## CsO3RbSn2 in No. 166, nitrogen substitutional on oxygen, 1 of 12 replaced
HSE06 results
theoretical largest gap near EF: 0.849 eV
theoretical HOMO-LUMO energy gap ΔEHL: 0.378 eV
total magnetic moment per cell: 1 μ_B
largest atomic spin magnetic moment: 0.269 μ_B

## La2NbO5 in I4/m, S substituting for O (next to 4 La), 1 in 20
HSE06 results
theoretical largest gap near EF: 2.822 eV
theoretical HOMO-LUMO energy gap ΔEHL: 2.822 eV

## AgOSeY in No. 166, chlorine substitutional on selenium, 1 of 8 replaced
HSE06 results
remark: doubtful: the moment doesn't fit the electron count, so bands are partly filled on this k-mesh
theoretical largest gap near EF: 0.457 eV
theoretical HOMO-LUMO energy gap ΔEHL: 0.000 eV
total magnetic moment per cell: 0.750 μ_B
largest atomic spin magnetic moment: 0.077 μ_B

## Cd2Mg3Se8Zn3 in No. 6, antimony substitutional on selenium (site 7 of 8), 1 of 16 replaced
DD-PBE0 results
remark: doubtful
theoretical largest gap near EF: 0.525 eV
total magnetic moment per cell: 1 μ_B
largest atomic spin magnetic moment: 0.351 μ_B

## AgCu2PS4 in Pmn21, Au substituting for Ag, 1 in 4
HSE06 results
theoretical largest gap near EF: 2.235 eV
theoretical HOMO-LUMO energy gap ΔEHL: 2.235 eV

## YScN2 in R3m
HSE06 results
theoretical largest gap near EF: 0.902 eV
theoretical HOMO-LUMO energy gap ΔEHL: 0.902 eV

## Ca2SnO4 in Pbam, Se substituting for Sn, 1 in 4
GW (G0W0@HSE06) results
theoretical largest gap near EF: 4.470 eV
theoretical HOMO-LUMO energy gap ΔEHL: 4.470 eV
experimental value: undoped Ca2SnO4 (Pbam): band gap = 5.05 eV

## PbTi3O7 in P21/m
HISS results
theoretical largest gap near EF: 3.835 eV
theoretical HOMO-LUMO energy gap ΔEHL: 3.835 eV

## LiNbO3-type O3TiZn, indium substitutional on zinc, 1 of 8 replaced
HSE06 results
theoretical largest gap near EF: 4.054 eV
theoretical HOMO-LUMO energy gap ΔEHL: 0.000 eV
total magnetic moment per cell: 1 μ_B
largest atomic spin magnetic moment: 0.183 μ_B
experimental value: undoped O3TiZn (R-3): band gap = 3.1 eV

## NaNb3O8 in Ibam
MGGAC results
theoretical largest gap near EF: 2.898 eV
theoretical HOMO-LUMO energy gap ΔEHL: 2.898 eV

## wurtzite-derived MoN4Zn3, silicon substitutional on nitrogen (site 2 of 3), 1 of 16 replaced
HSE06 results
theoretical largest gap near EF: 0.711 eV
theoretical HOMO-LUMO energy gap ΔEHL: 0.711 eV
total magnetic moment per cell: 1 μ_B
largest atomic spin magnetic moment: 0.252 μ_B

## HKO3Se in No. 2, chlorine substitutional on oxygen (next to 1 H and 1 Se), 1 of 12 replaced
LDA results
remark: doubtful
theoretical largest gap near EF: 2.351 eV

## GeHf2O8Sn in No. 35, neutral germanium antisite on the tin site, supercell size: 48 atoms
TASK results
theoretical largest gap near EF: 4.131 eV
theoretical HOMO-LUMO energy gap ΔEHL: 4.131 eV

## 2H-AlCuO2, scandium substitutional on aluminum, 1 of 8 replaced
HSE12 results
theoretical largest gap near EF: 3.957 eV
theoretical HOMO-LUMO energy gap ΔEHL: 3.957 eV

## P3RbZn4 in No. 166, antimony substitutional on phosphorus (4-fold site), 1 of 12 replaced
HSE06 results
theoretical largest gap near EF: 0.858 eV
theoretical HOMO-LUMO energy gap ΔEHL: 0.858 eV

## CaGe2O5 in No. 2, tantalum substitutional on calcium, 1 of 4 replaced
PBEsol0 results
theoretical largest gap near EF: 2.296 eV
theoretical HOMO-LUMO energy gap ΔEHL: 1.700 eV
total magnetic moment per cell: 1 μ_B
largest atomic spin magnetic moment: 0.142 μ_B